Simulation summary

## alpha-SnO [P4/nmm, No. 129], N(O)-V(Sn) associate
r²SCAN results
transition level above valence band (-1/-3): -0.07 eV

## ordered CdTe0.25Se0.5S0.25 [I-42m, No. 121], V(S)
DD-RSH-CAM results
transition level above valence band (+2/0): 1.23 eV
transition level below conduction band (+2/0): 0.78 eV